First-principles data

Task: estimate the rev-vdW-DF2 result for the reaction Al(hfac)(CH3)* → Al(CH3)* + hfac* on Rh(211) (hfac: hexafluoroacetylacetonate) (remark: this method missed its lab check).
Answer: activation barrier from the adsorbed reactant 1.24 eV

Q: What does r2SCAN ΔSCF on r2SCAN+rVV10 geometries give for a C atom (in C2H5Cl3Mo; bonded to 3 H and C) of the adsorbed product of the step O-MoCl4* + BEt3 → O-MoEtCl3* + BEt2Cl (earlier: MoCl5 binds at O-H and loses Cl as HCl) on low-cristobalite SiO2 (101) facet terminated by single silanols at 4.9/nm² (coverage 0.61 per nm²) (remark: not checked against measurements; the product may have lower forms)?
A: The core-level C 1s binding-energy shift (relative to C bonded to 3 H and C in gaseous BEt3) is 0.22 eV, the initial-state part of the C 1s shift (relative to C bonded to 3 H and C in gaseous BEt3) is 1.31 eV and the final-state (screening) part of the C 1s shift (relative to C bonded to 3 H and C in gaseous BEt3) is -1.09 eV.

Task: estimate the HSE06 on r2SCAN geometries result for an O atom (neighbours Zn at 1.96 Å (which has 4 O), Zn at 2.04 Å (4 O), Zn at 2.06 Å (4 O), In at 2.11 Å (4 O); 3.11 Å from the defect) at an O vacancy (charge +1; the missing O was bonded to 2 In and 2 Zn; nearest metals Zn at 2.0 Å, In at 2.3 Å, Zn at 2.5 Å, In at 2.9 Å and Zn at 3.3 Å) in indium zinc oxide (amorphous, 1 In per 5 Zn) (remark: a learned potential made the glass; it may ionize in a larger cell; this form is never the stable one in HSE06).
Answer: net s spin on the atom (in its PAW sphere) 0.008 electrons and net p spin on the atom (in its PAW sphere) 0.050 electrons

Q: What does PW6B95-D3(BJ)//ωB97X-D3(BJ) give for the reactant complex of the gas-phase ligand exchange AlF3 + SiCl4 → AlClF2 + SiCl3F (singlet) (remark: not checked against measurements)?
A: The enthalpy at 298 K relative to the separated reactants is -43.3 kJ/mol.

Q: What does harmonic transition-state theory on rev-vdW-DF2 give for the elementary step Co(CH2CHCH2)(CO)2* → Co(CO)2* + CH2CHCH2* on CoAl(110) with mixed Al/Co termination (remark: this method missed its lab check on barriers; no saddle was found on the path)?
A: The log10 of the forward rate constant in s⁻¹ (200 °C) is 4.7, the log10 of the forward rate constant in s⁻¹ (300 °C) is 6.3, the log10 of the forward rate constant in s⁻¹ (400 °C) is 7.5 and the log10 of the backward rate constant in s⁻¹ (300 °C, per site at unit coverages) is 5.1.

Task: estimate the rev-vdW-DF2 result for HN(CH3)2 adsorbed on Ni/Si-terminated NiSi(111) (remark: this method missed its lab check on binding energies).
Answer: harmonic free energy of adsorption at 10 Pa (200 °C) -0.21 eV, harmonic free energy of adsorption at 10 Pa (300 °C) 0.04 eV and harmonic free energy of adsorption at 10 Pa (400 °C) 0.30 eV

Q: What does RPBE give for the Σ9 (111)/(-1-15)[1-10] asymmetric tilt grain boundary in L12 Al3Sc (remark: not checked against measurements)?
A: The grain boundary energy is 0.715 J/m².

Q: What does r2SCAN meta-GGA give for an O atom (of a hydroxyl; neighbours Ga at 1.92 Å (which has 5 O), Zn at 2.00 Å (4 O); H at 0.995 Å; 1.0 Å from the defect) at interstitial H (charge +1; as a hydroxyl; nearest metals Ga at 2.3 Å, Zn at 2.5 Å, Zn at 2.9 Å, In at 3.0 Å and In at 3.1 Å) in amorphous multicomponent oxide with In, Ga and Zn cations in a mole ratio of 2:2:1 (remark: such values missed their lab check; a learned potential made the glass)?
A: The quadrupole coupling C_Q of ¹⁷O is 5.87 MHz and the field-gradient asymmetry η is 0.40.

Task: estimate the rev-vdW-DF2 on r2SCAN+rVV10 geometries result for Na single atom on defective free-standing 1H-MoSe2 monolayer with a four-atom vacancy (1 Mo + 3 neighbouring Se) cut from the upper side (remark: not checked against measurements).
Answer: barrier to pass through the sheet from where it lands (from above) 1.29 eV and barrier to pass through the sheet from where it lands (from below) 1.25 eV

Task: estimate the rev-vdW-DF2 result for SiCl2* dissociation to SiCl* + Cl* at the (111) surface of iridium (remark: not checked against measurements).
Answer: reaction energy (each species adsorbed separately) -0.27 eV

Q: What does scalar-relativistic r2SCAN give for an isolated pair of neutral Ca and Bi atoms (lowest electronic state found, positive if the Bi end is positive)?
A: The dipole moment (0.3 Å apart) is 3.24 D, the dipole moment (0.35 Å apart) is 3.19 D, the dipole moment (0.4 Å apart) is -0.75 D, the dipole moment (0.45 Å apart) is -2.13 D, the dipole moment (0.5 Å apart) is -2.66 D and the dipole moment (0.6 Å apart) is -3.78 D.

Task: estimate the HSE06 hybrid DFT result for Se_{N} in β-Si3N4 (on the N site with 3 Si neighbours at a mean 1.74 Å, net spin 0 μB at charge -1 and 1 μB at charge -2, in a metastable form at charge -1) (remark: it has rearranged away from the named sites; one charge is never the lowest (negative U)).
Answer: mass-weighted displacement ΔQ between the charge states (-1/-2) 4.34 amu^½ Å and largest displacement of an atom between the charge states (-1/-2) 0.41 Å